DFT results

[DFT (PBEsol)] tetragonal ordered Sc0.25Ga0.25Al0.5N [P-42m, tetragonal], ε_biax = +1.2% in the (001) plane: minimum optical phonon frequency ω_min at the Γ point (imaginary modes negative) = 204.4 cm^-1